DFT results

| formula | system | functional | remark | result |
|---|---|---|---|---|
| the reaction WF3* → WF2* + F* on Si-terminated tetragonal WSi2(112) | - | optB88-vdW//rev-vdW-DF2 | the same calculation in rev-vdW-DF2 missed its lab check; further bonds break past the saddle | intrinsic activation energy of the surface step, from the adsorbed reactant 0.02 eV |
| the reaction CO2* → CO* + O* on Mo(110) precovered with 6.2 O per nm² | 1.12 nm² cell | rev-vdW-DF2 | this method missed its lab check on clean surfaces' barriers; the layer rearranges into a higher form than its reference, and a lower one may exist | intrinsic activation energy of the surface step, from the adsorbed reactant 0.27 eV; activation barrier for the back reaction starting from separately adsorbed products 1.78 eV; difference in gas-referenced transition-state energy between the covered and clean surfaces (covered − clean) 0.64 eV |
| the reaction Ru(dmbd)(CO)2* → Ru(CO)2* + dmbd* on Ru(0001) | dmbd: 2,3-dimethylbutadiene | RPBE//rev-vdW-DF2 | an earlier saddle may be higher; only an estimate, as no saddle converged | intrinsic activation energy of the surface step, from the adsorbed reactant 1.39 eV |
| the reaction CH3CHNCH3* → CH3CNCH3* + H* on Al/Rh-terminated RhAl(110) | - | optB88-vdW//rev-vdW-DF2 | the same calculation in rev-vdW-DF2 missed its lab check | intrinsic activation energy of the surface step, from the adsorbed reactant 0.29 eV; transition-state level on the energy profile, with the gas-phase reactant as zero -0.87 eV |
| scission of surface-bound CCHCHCCHC into surface-bound CHCCHCHC and a carbon adatom on Ir(111) | - | optB88-vdW//rev-vdW-DF2 | the same calculation in rev-vdW-DF2 missed its lab check | intrinsic activation energy of the surface step, from the adsorbed reactant 1.27 eV |
| CHC* → CH* + C* on I-precovered Rh(111) (4.0 I/nm²) | supercell area of 1.01 nm² | rev-vdW-DF2 | this method missed its lab check on clean surfaces' barriers; the saddle has no imaginary mode on a rigid slab; the barrier may be too low, as DFT didn't follow the whole path | intrinsic activation energy of the surface step, from the adsorbed reactant 0.77 eV; activation barrier for the back reaction starting from separately adsorbed products 1.17 eV; difference in gas-referenced transition-state energy between the covered and clean surfaces (covered − clean) 0.57 eV |
| the reaction CC(O)CHCO* → OCCHCO* + C* on Co(0001) | - | r2SCAN+rVV10//rev-vdW-DF2 | the same calculation in rev-vdW-DF2 missed its lab check | intrinsic activation energy of the surface step, from the adsorbed reactant 0.81 eV |
| Al–F bond cleavage (Al(N(CH3)2)3F* → Al(N(CH3)2)3* + F*) on the Al/Ir termination of IrAl(110) | - | r2SCAN+rVV10//rev-vdW-DF2 | the same calculation in rev-vdW-DF2 missed its lab check | intrinsic activation energy of the surface step, from the adsorbed reactant 0.97 eV |
| elementary step *BO → *B + *O on the Si-terminated (111) surface of NiSi2 | - | rev-vdW-DF2 | this method missed its lab check | intrinsic activation energy of the surface step, from the adsorbed reactant 2.23 eV |
| surface decomposition of AlF3* to AlF2* + F* on the Al termination of Al3Ta(110) | - | r2SCAN+rVV10//rev-vdW-DF2 | the same calculation in rev-vdW-DF2 missed its lab check; the top lies below the separated reactants or products | intrinsic activation energy of the surface step, from the adsorbed reactant 0.85 eV; transition-state level on the energy profile, with the gas-phase reactant as zero -1.84 eV |
| formation of MoO(HCl)(NH2)Cl* from MoO(NH3)Cl2* on the Mo/N-terminated (001) surface of β-Mo2N | - | r2SCAN+rVV10//rev-vdW-DF2 | the same calculation in rev-vdW-DF2 missed its lab check; may include the slab's own magnetism; only an estimate, as no saddle converged | intrinsic activation energy of the surface step, from the adsorbed reactant 2.03 eV |
| elementary step C2H5* → C2H4* + H* on the Si-terminated (011) surface of MnP-type RhSi (axes b < a < c) | - | r2SCAN+rVV10//rev-vdW-DF2 | the same calculation in rev-vdW-DF2 missed its lab check | intrinsic activation energy of the surface step, from the adsorbed reactant 1.36 eV |
| surface decomposition of SiH2I2* to SiHI2* + H* on the Si termination of Mo3Si(110) | - | rev-vdW-DF2 | this method missed its lab check; it probably has a faster way to split | intrinsic activation energy of the surface step, from the adsorbed reactant 0.10 eV; transition-state level on the energy profile, with the gas-phase reactant as zero -1.77 eV |
| reaction Al(C2H5)2(Cp)* → Al(C2H5)(Cp)* + C2H5* on Al/Sc-terminated Al3Sc(111) | - | RPBE//rev-vdW-DF2 | the reactant is unbound in this method, so this means little | intrinsic activation energy of the surface step, from the adsorbed reactant 0.19 eV |
| I-transfer step from adsorbed AlH3I to the Cu(111) surface, AlH3I* → AlH3* + I* | - | RPBE//rev-vdW-DF2 | a bond is so stretched that an adsorbate may be little more than its pieces | intrinsic activation energy of the surface step, from the adsorbed reactant 0.17 eV |
| reaction Ni(CH2CHCH2)(Cp)* → Ni(cyclo[CCHCHCHCH])(CH2CHCH2)* + H* on Al/Ni-terminated NiAl(110) precovered with 3.2 I per nm² | supercell area of 0.94 nm² | r2SCAN+rVV10//rev-vdW-DF2 | the same calculation in rev-vdW-DF2 missed its lab check on clean surfaces' barriers | intrinsic activation energy of the surface step, from the adsorbed reactant 0.80 eV; transition-state level on the energy profile, with the gas-phase reactant as zero 0.10 eV; difference in gas-referenced transition-state energy between the covered and clean surfaces (covered − clean) 0.08 eV |
| dissociation of adsorbed SiHCH2CHCH2 into adsorbed SiCH2CHCH2 and H on the Co/Si-terminated CoSi(100) surface | - | RPBE//rev-vdW-DF2 | - | intrinsic activation energy of the surface step, from the adsorbed reactant 0.30 eV |
| the reaction SiICH3* → SiCH3* + I* on Si-terminated hexagonal MoSi2(10-11) | - | optB88-vdW//rev-vdW-DF2 | the same calculation in rev-vdW-DF2 missed its lab check | intrinsic activation energy of the surface step, from the adsorbed reactant 0.34 eV |
| the reaction AlCpCl2* → AlCpCl* + Cl* on Al-terminated RuAl(100) | - | r2SCAN+rVV10//rev-vdW-DF2 | the same calculation in rev-vdW-DF2 missed its lab check; the top lies below the separated reactants or products | intrinsic activation energy of the surface step, from the adsorbed reactant 0.49 eV; transition-state level on the energy profile, with the gas-phase reactant as zero -1.93 eV |
| dissociation of adsorbed Al(CH3)2Cl into adsorbed Al(CH3)2 and an adsorbed Cl atom on Al-terminated γ-TiAl(110) | - | rev-vdW-DF2 | this method missed its lab check; the top lies below the separated reactants or products | intrinsic activation energy of the surface step, from the adsorbed reactant 0.20 eV; transition-state level on the energy profile, with the gas-phase reactant as zero -1.11 eV |
| Br-transfer step from adsorbed SiHBr to the W(110) surface, SiHBr* → SiH* + Br* | - | optB88-vdW//rev-vdW-DF2 | the same calculation in rev-vdW-DF2 missed its lab check | intrinsic activation energy of the surface step, from the adsorbed reactant 0.25 eV |
| dissociation of Ti(CH3)2* into Ti(CH2)(CH3)* and H* on the Si-terminated TiSi(210) surface (lattice parameters b < c < a) | - | rev-vdW-DF2 | this method missed its lab check | intrinsic activation energy of the surface step, from the adsorbed reactant 1.05 eV |
| reaction Ta((CH3)3CN)(NH)* → Ta((CH3)3CN)N* + H* on N-terminated ε-TaN(10-11) | - | RPBE//rev-vdW-DF2 | - | intrinsic activation energy of the surface step, from the adsorbed reactant 1.05 eV |
| reaction Me-amd* → CH3CNCH3* + CH3N* on Si-terminated IrSi(011) (axes b < a < c) | Me-amd: N,N'-dimethylacetamidinate | r2SCAN+rVV10//rev-vdW-DF2 | the same calculation in rev-vdW-DF2 missed its lab check | intrinsic activation energy of the surface step, from the adsorbed reactant 0.80 eV |
| the reaction NH3* → NH2* + H* on Pt(111) | - | RPBE//rev-vdW-DF2 | - | intrinsic activation energy of the surface step, from the adsorbed reactant 1.41 eV; transition-state level on the energy profile, with the gas-phase reactant as zero 0.79 eV |
| surface decomposition of HCN* to CN* + H* on the Si termination of Mo5Si3(110) | - | RPBE//rev-vdW-DF2 | a much lower path may exist | intrinsic activation energy of the surface step, from the adsorbed reactant 0.87 eV; transition-state level on the energy profile, with the gas-phase reactant as zero 0.01 eV |
| reaction N2* → 2 N* on Si/Ti-terminated C54-TiSi2(131) (axes a < b < c) | - | rev-vdW-DF2 | this method missed its lab check | intrinsic activation energy of the surface step, from the adsorbed reactant 0.63 eV; transition-state level on the energy profile, with the gas-phase reactant as zero -0.19 eV |